Relaxed structures from a DFT study of CH3CH(CH2)OH adsorbed on Pt(111)

They can include metastable forms and reference structures, such as a clean host or a free molecule. Learned potentials proposed many of the starting structures, and made any amorphous part.

A slab (C3H7OPt76), relaxed in rev-vdW-DF2 with the first 38 atoms held:
87
Lattice="12.1874 0 0 -6.0937 10.5546 0 0 0 25" pbc="T T F"
Pt 0 0 6
Pt 4.811 0.555 6
Pt 9.622 1.111 6
Pt 2.245 1.667 6
Pt 7.056 2.222 6
Pt -0.321 2.777 6
Pt 4.49 3.333 6
Pt 9.301 3.889 6
Pt 1.924 4.444 6
Pt 6.735 5 6
Pt -0.641 5.555 6
Pt 4.169 6.111 6
Pt -3.207 6.666 6
Pt 1.604 7.222 6
Pt 6.414 7.777 6
Pt -0.962 8.333 6
Pt 3.849 8.888 6
Pt -3.528 9.444 6
Pt 1.283 9.999 6
Pt 3.207 0.37 8.283
Pt 8.018 0.926 8.283
Pt 0.641 1.481 8.283
Pt 5.452 2.037 8.283
Pt 10.263 2.592 8.283
Pt 2.886 3.148 8.283
Pt 7.697 3.703 8.283
Pt 0.321 4.259 8.283
Pt 5.132 4.814 8.283
Pt -2.245 5.37 8.283
Pt 2.566 5.925 8.283
Pt 7.377 6.481 8.283
Pt 0 7.036 8.283
Pt 4.811 7.592 8.283
Pt -2.566 8.147 8.283
Pt 2.245 8.703 8.283
Pt -5.132 9.258 8.283
Pt -0.321 9.814 8.283
Pt 4.49 10.369 8.283
Pt 6.426 0.735 10.535
Pt 3.857 1.852 10.535
Pt 8.679 2.398 10.538
Pt 1.288 2.966 10.534
Pt 6.105 3.513 10.54
Pt -1.275 4.067 10.537
Pt 3.536 4.629 10.542
Pt 8.346 5.178 10.537
Pt 0.969 5.743 10.54
Pt 5.782 6.293 10.531
Pt -1.597 6.849 10.542
Pt 3.222 7.409 10.538
Pt 0.649 8.52 10.535
Pt 2.902 10.183 10.542
Pt 1.6 0.181 10.58
Pt 11.252 1.279 10.576
Pt -4.16 7.965 10.553
Pt 5.47 9.088 10.571
Pt -1.939 9.629 10.566
Pt 4.856 0.582 12.828
Pt 9.637 1.125 12.838
Pt 2.277 1.707 12.811
Pt 7.083 2.233 12.833
Pt -0.302 2.799 12.832
Pt 4.519 3.349 12.837
Pt 9.323 3.893 12.835
Pt 1.946 4.46 12.837
Pt 6.756 5.003 12.836
Pt -0.619 5.562 12.837
Pt 4.187 6.117 12.835
Pt -3.183 6.653 12.83
Pt 1.625 7.229 12.832
Pt 6.418 7.758 12.819
Pt -0.917 8.329 12.83
Pt 3.86 8.889 12.832
Pt 1.309 10.009 12.836
Pt -3.48 9.454 12.87
Pt 0.008 0.009 13.007
O -3.738 9.432 15.13
C -5.986 10.494 15.078
H -4.195 8.573 15.261
H -0.445 0.821 15.441
H 2.043 0.866 15.369
H 5.653 9.588 15.389
C -4.589 10.504 15.667
C -4.61 10.37 17.184
H -5.118 9.442 17.489
H 0.941 0.662 17.628
H -3.585 10.363 17.58

A slab (C3H7OPt76), relaxed in rev-vdW-DF2 with the first 38 atoms held:
87
Lattice="12.1874 0 0 -6.0937 10.5546 0 0 0 25" pbc="T T F"
Pt 0 0 6
Pt 4.811 0.555 6
Pt 9.622 1.111 6
Pt 2.245 1.667 6
Pt 7.056 2.222 6
Pt -0.321 2.777 6
Pt 4.49 3.333 6
Pt 9.301 3.889 6
Pt 1.924 4.444 6
Pt 6.735 5 6
Pt -0.641 5.555 6
Pt 4.169 6.111 6
Pt -3.207 6.666 6
Pt 1.604 7.222 6
Pt 6.414 7.777 6
Pt -0.962 8.333 6
Pt 3.849 8.888 6
Pt -3.528 9.444 6
Pt 1.283 9.999 6
Pt 3.207 0.37 8.283
Pt 8.018 0.926 8.283
Pt 0.641 1.481 8.283
Pt 5.452 2.037 8.283
Pt 10.263 2.592 8.283
Pt 2.886 3.148 8.283
Pt 7.697 3.703 8.283
Pt 0.321 4.259 8.283
Pt 5.132 4.814 8.283
Pt -2.245 5.37 8.283
Pt 2.566 5.925 8.283
Pt 7.377 6.481 8.283
Pt 0 7.036 8.283
Pt 4.811 7.592 8.283
Pt -2.566 8.147 8.283
Pt 2.245 8.703 8.283
Pt -5.132 9.258 8.283
Pt -0.321 9.814 8.283
Pt 4.49 10.369 8.283
Pt 6.427 0.738 10.534
Pt 3.856 1.853 10.534
Pt 8.682 2.4 10.538
Pt 1.288 2.966 10.535
Pt 6.107 3.515 10.539
Pt -1.273 4.068 10.538
Pt 3.535 4.631 10.541
Pt 8.348 5.179 10.536
Pt 0.967 5.745 10.539
Pt 5.782 6.294 10.531
Pt -1.597 6.851 10.541
Pt 3.221 7.41 10.537
Pt 0.648 8.523 10.536
Pt 2.902 10.186 10.541
Pt 1.599 0.179 10.58
Pt 11.255 1.277 10.582
Pt -4.16 7.965 10.551
Pt 5.471 9.089 10.569
Pt -1.941 9.631 10.568
Pt 4.862 0.583 12.827
Pt 9.639 1.129 12.839
Pt 2.276 1.71 12.807
Pt 7.084 2.237 12.833
Pt -0.305 2.803 12.836
Pt 4.522 3.356 12.832
Pt 9.323 3.899 12.836
Pt 1.946 4.469 12.835
Pt 6.758 5.007 12.836
Pt -0.619 5.567 12.837
Pt 4.187 6.122 12.835
Pt -3.182 6.66 12.829
Pt 1.625 7.234 12.832
Pt 6.42 7.762 12.815
Pt -0.919 8.334 12.832
Pt 3.861 8.892 12.825
Pt 1.312 10.013 12.836
Pt -3.475 9.466 12.878
Pt 0.011 0.015 13.027
H 2.349 1.486 15.028
H -4.273 8.426 15.137
C 6.113 10.389 15.103
O -3.822 9.298 15.178
H 5.494 9.499 15.302
H 11.673 0.716 15.492
C -4.73 10.263 15.809
C 2.133 0.994 16.003
H 3.093 0.808 16.503
H 1.54 1.701 16.6
H -4.939 9.836 16.811

A slab (C3H7OPt76), relaxed in rev-vdW-DF2 with the first 38 atoms held:
87
Lattice="12.1874 0 0 -6.0937 10.5546 0 0 0 25" pbc="T T F"
Pt 0 0 6
Pt 4.811 0.555 6
Pt 9.622 1.111 6
Pt 2.245 1.667 6
Pt 7.056 2.222 6
Pt -0.321 2.777 6
Pt 4.49 3.333 6
Pt 9.301 3.889 6
Pt 1.924 4.444 6
Pt 6.735 5 6
Pt -0.641 5.555 6
Pt 4.169 6.111 6
Pt -3.207 6.666 6
Pt 1.604 7.222 6
Pt 6.414 7.777 6
Pt -0.962 8.333 6
Pt 3.849 8.888 6
Pt -3.528 9.444 6
Pt 1.283 9.999 6
Pt 3.207 0.37 8.283
Pt 8.018 0.926 8.283
Pt 0.641 1.481 8.283
Pt 5.452 2.037 8.283
Pt 10.263 2.592 8.283
Pt 2.886 3.148 8.283
Pt 7.697 3.703 8.283
Pt 0.321 4.259 8.283
Pt 5.132 4.814 8.283
Pt -2.245 5.37 8.283
Pt 2.566 5.925 8.283
Pt 7.377 6.481 8.283
Pt 0 7.036 8.283
Pt 4.811 7.592 8.283
Pt -2.566 8.147 8.283
Pt 2.245 8.703 8.283
Pt -5.132 9.258 8.283
Pt -0.321 9.814 8.283
Pt 4.49 10.369 8.283
Pt 1.612 0.179 10.539
Pt 6.421 0.742 10.54
Pt 11.233 1.293 10.529
Pt 3.855 1.85 10.542
Pt 8.673 2.41 10.54
Pt 1.293 2.966 10.549
Pt 6.1 3.519 10.54
Pt 8.351 5.182 10.545
Pt 5.783 6.29 10.54
Pt 3.215 7.403 10.536
Pt -4.151 7.952 10.54
Pt 0.647 8.517 10.536
Pt 5.463 9.067 10.539
Pt -1.916 9.622 10.536
Pt 2.894 10.183 10.541
Pt -1.269 4.09 10.572
Pt 3.522 4.629 10.554
Pt 0.956 5.734 10.57
Pt -1.581 6.832 10.577
Pt 0.02 0.001 12.833
Pt 4.831 0.564 12.835
Pt 9.637 1.115 12.835
Pt 2.266 1.664 12.83
Pt 7.075 2.229 12.832
Pt -0.321 2.756 12.811
Pt 4.52 3.336 12.837
Pt 9.315 3.891 12.84
Pt 6.759 5.008 12.838
Pt 4.204 6.127 12.837
Pt -3.187 6.673 12.841
Pt 1.637 7.255 12.815
Pt 6.438 7.787 12.833
Pt -0.945 8.348 12.827
Pt 3.875 8.899 12.835
Pt -3.506 9.447 12.832
Pt 1.303 10.013 12.834
Pt 1.96 4.461 12.869
Pt -0.614 5.554 13.022
H 1.588 4.561 14.78
C -0.332 5.587 15.086
H -0.203 3.017 15.18
H -0.09 6.637 15.307
H -1.305 5.324 15.529
C 0.752 4.662 15.62
O 0.309 3.38 15.944
H 1.983 6.181 16.547
C 1.495 5.236 16.818
H 2.254 4.521 17.161
H 0.785 5.42 17.639
